First-principles data

Task: estimate the HSE06 hybrid DFT result for Fe5Ga intermetallic [Cmmm, #65] (remark: doubtful).
Answer: softest optical mode frequency at q = 0 (negative if unstable) 88.32 1/cm

Q: What does DFT (PBEsol) give for Ga4BP5 [I-4m2, #119]?
A: The softest optical mode frequency at q = 0 (negative if unstable) is 79.62 1/cm.

Task: estimate the DFT (PBEsol) result for BaLaAg2Zn2 [P-3m1].
Answer: softest optical mode frequency at q = 0 (negative if unstable) 56.71 1/cm, phonon-limited basal-plane resistivity at 300 K 27.77 uOhm cm, phonon contribution to the c-axis resistivity at 300 K 98.36 uOhm cm, electron-phonon coupling parameter 0.525 and mean free path l_e of conduction electrons at 300 K 4.937 nm

Q: What does DFT (PBEsol) give for NiSiP2 [P-4m2]?
A: The softest optical mode frequency at q = 0 (negative if unstable) is 135.0 1/cm.

Q: What does PET-OMat-S (machine-learned potential) give for Sr3Ca3Pt3Ag2Au [C2, #5] (ε_biax = -1.2% in the (100) plane)?
A: The softest optical mode frequency at q = 0 (negative if unstable) is 47.59 1/cm.

Task: estimate the r2SCAN meta-GGA result for Si5C4Ge [Cm].
Answer: softest optical mode frequency at q = 0 (negative if unstable) 135.5 1/cm

Task: estimate the HSE06 hybrid DFT result for MgMn2Hg2Te5 (magnesium manganese mercury telluride) [Imm2, #44] (remark: not the ground state).
Answer: softest optical mode frequency at q = 0 (negative if unstable) 22.64 1/cm

Task: estimate the vdW-DF2 result for delafossite PdCoO2.
Answer: softest optical mode frequency at q = 0 (negative if unstable) 146.8 1/cm

Task: estimate the HSE12s result for HfZrCoNi intermetallic [Amm2, #38].
Answer: softest optical mode frequency at q = 0 (negative if unstable) 96.79 1/cm

Q: What does DFT (PBEsol) give for BeB2C2 [Pnnm]?
A: The softest optical mode frequency at q = 0 (negative if unstable) is -193.9 1/cm.

Task: estimate the PET-OMAD-S (machine-learned potential) result for Ta6AgPd3 intermetallic [Amm2, #38] (at the lattice parameters of Ta6AgAu3).
Answer: softest optical mode frequency at q = 0 (negative if unstable) 43.19 1/cm

Task: estimate the DFT (PBEsol) result for SnSi3Ge6 [Cm] (at 8 GPa).
Answer: softest optical mode frequency at q = 0 (negative if unstable) 43.46 1/cm

Q: What does r2SCAN meta-GGA give for strontium gallium sulfide (SrGa2S4) [I422, #97]?
A: The softest optical mode frequency at q = 0 (negative if unstable) is 61.30 1/cm, the mean electronic dielectric constant ε_∞ is 4.798, the directionally averaged long-wavelength refractive index is 2.190 and the signed birefringence (n_ε − n_ω) is 0.239.

Task: estimate the DFT-LDA result for Cd3HgTe4 (cadmium mercury telluride) [Pmm2, #25].
Answer: softest optical mode frequency at q = 0 (negative if unstable) 23.89 1/cm

Task: estimate the PET-OMat-S (machine-learned potential) result for CaPtSiGe2 [I4mm, #107].
Answer: softest optical mode frequency at q = 0 (negative if unstable) 96.20 1/cm

Q: What does PET-MAD-S 1.6 (machine-learned potential) give for Pb3CdS2Se2 [R3m, #160] (+1.2% [11-20]/[1-100] shear strain)?
A: The softest optical mode frequency at q = 0 (negative if unstable) is 35.70 1/cm.

Q: What does r2SCAN meta-GGA give for In2AlAs2Sb [Imm2, #44]?
A: The softest optical mode frequency at q = 0 (negative if unstable) is 48.88 1/cm, the mean κ_lat (T = 300 K) is 15.81 W/m-K and the direction-averaged lattice contribution to the thermal conductivity at 300 K with every element isotopically pure is 15.87 W/m-K.

Q: What does r2SCAN meta-GGA give for Na2TaNb5O16 [P1]?
A: The softest optical mode frequency at q = 0 (negative if unstable) is 69.98 1/cm, the mean electronic dielectric constant ε_∞ is 4.926 and the directionally averaged long-wavelength refractive index is 2.220.

Task: estimate the HSE06 hybrid DFT result for HfMnRu2 intermetallic [P4/mmm, #123].
Answer: softest optical mode frequency at q = 0 (negative if unstable) 128.8 1/cm

Task: estimate the PBEsol+U result for NiSnF6 (nickel tin fluoride) [R-3, #148] (at 2.5 gigapascals).
Answer: softest optical mode frequency at q = 0 (negative if unstable) 142.3 1/cm

Task: estimate the DFT (PBEsol) result for SnZn4Se5 (tin zinc selenide) [Imm2, #44] (ε_biax = +1% in the (001) plane).
Answer: softest optical mode frequency at q = 0 (negative if unstable) 20.57 1/cm

Q: What does HSE06 hybrid DFT give for Y4AsBiSb2 [Cmmm, #65] (ε_biax = -1.2% in the (001) plane)?
A: The softest optical mode frequency at q = 0 (negative if unstable) is 64.56 1/cm.

Task: estimate the DFT (PBEsol) result for LuAsTe [P4/nmm, #129].
Answer: softest optical mode frequency at q = 0 (negative if unstable) 52.12 1/cm

Task: estimate the DFT (PBEsol) result for Zn3S2Se [Cmc21, #36].
Answer: softest optical mode frequency at q = 0 (negative if unstable) 61.76 1/cm